Crystal	Space group	Functional	Calculated excess of a free layer's least direct gap over its band gap [eV]	Depth of a free layer's highest filled level below the vacuum's [eV]	Step in the vacuum level across a free layer [eV]	Calculated excess of a free layer's band gap over the crystal's [eV]	Net moment of a free layer [μB per nm²]
tetragonal LiHCl<sub>2</sub>	P-42<sub>1</sub>m	optB86b-vdW	0.05	8.36	0.00	0.18	0
trigonal Ta<sub>3</sub>SI<sub>4</sub>Br<sub>3</sub>	P3m1	r²SCAN+D3	0.00	5.27	1.43	0.12	0
rhombohedral ordered Cs<sub>0.5</sub>Na<sub>1.5</sub>O	R-3m	rev-vdW-DF2	0.00	2.22	0.00	-0.76	0
monoclinic RbCsO	C2/m	vdW-DF-cx	0.02	1.87	0.00	-0.67	0
monoclinic Pb<sub>3</sub>C<sub>2</sub>O<sub>6</sub>F<sub>2</sub>	C2	r²SCAN+rVV10	0.00	5.56	0.00	0.29	0
triclinic PdSe<sub>5</sub>	P-1	r²SCAN+rVV10	0.08	4.82	0.00	0.31	0
rhombohedral ZrLiNF<sub>2</sub>	R3m	rev-vdW-DF2	0.25	7.19	1.06	-0.11	0
rhombohedral LiClO<sub>4</sub>	R-3	r²SCAN+rVV10	0.00	8.66	0.00	0.30	0
trigonal AgI	P-3m1	r²SCAN+D4	0.00	5.97	0.00	0.53	0
trigonal BeMgH<sub>3</sub>F<sub>7</sub>	P3	r²SCAN+rVV10	0.00	9.72	1.09	0.19	0
tetragonal TaCu<sub>2</sub>LiSe<sub>4</sub>	I-42m	r²SCAN+rVV10	0.11	5.63	0.00	0.11	0
CdMoO3(SeO3)	P21	r²SCAN+rVV10	0.14	8.69	0.00	0.16	0
rhombohedral AlLaGeI<sub>2</sub>	R3m	r²SCAN+D4	0.27	5.55	1.34	-0.12	0
trigonal Ti<sub>2</sub>ZrS<sub>6</sub>	P-31m	optB86b-vdW	0.36	6.12	0.00	0.18	0
monoclinic P<sub>2</sub>Te<sub>3</sub>	Cm	r²SCAN+rVV10	0.16	5.48	0.09	1.77	0
trigonal MgB<sub>2</sub>F<sub>8</sub>	P-3m1	r²SCAN+rVV10	0.00	11.17	0.00	-0.24	0
monoclinic CdNH<sub>3</sub>I<sub>2</sub>	Cm	optB86b-vdW	0.02	5.36	2.89	-0.12	0
trigonal MoSeS	P3m1	r²SCAN+D4	0.05	5.83	0.75	1.39	0
monoclinic Y<sub>4</sub>Ca<sub>3</sub>Te<sub>5</sub>Br<sub>8</sub>	C2/m	r²SCAN+rVV10	0.00	5.49	0.00	0.05	0
trigonal RhTeI	P3m1	r²SCAN+rVV10	0.31	5.47	0.21	0.86	0
Sc2CF2	R-3m	r²SCAN+rVV10	0.44	4.99	0.00	0.07	0
rhombohedral SnP<sub>2</sub>Se<sub>6</sub>	R3	optB86b-vdW	0.14	5.76	0.00	0.23	0
tetragonal MoCu<sub>2</sub>Te<sub>4</sub>	I-42m	r²SCAN+rVV10	0.48	4.80	0.00	0.03	0
rhombohedral Lu<sub>2</sub>CCl<sub>2</sub>	R-3m	r²SCAN+rVV10	0.14	5.85	0.00	0.03	0
monoclinic RuFe<sub>2</sub>Cl<sub>6</sub>	C2/m	r²SCAN+rVV10	0.02	5.38	0.00	0.00	25.0
hexagonal HfS<sub>2</sub>	P6<sub>3</sub>/mmc	r²SCAN+D4	0.29	7.20	0.00	0.84	0
HfMoO4(TeO3)	P3	r²SCAN+D4	0.05	7.64	3.47	0.20	0
trigonal TeSe<sub>2</sub>	P-3m1	vdW-DF-cx	0.53	5.61	0.00	0.54	0
monoclinic BeO<sub>2</sub>H<sub>2</sub>	C2	r²SCAN+rVV10	0.12	7.01	0.00	0.29	0
orthorhombic InOCl	Pmmn	rev-vdW-DF2	0.22	7.88	0.00	0.31	0
monoclinic ZrH<sub>2</sub>I<sub>2</sub>	C2/m	optB86b-vdW	0.18	6.22	0.00	0.16	0
rhombohedral TlOBr	R-3m	vdW-DF3-opt2	0.00	7.22	0.00	0.56	0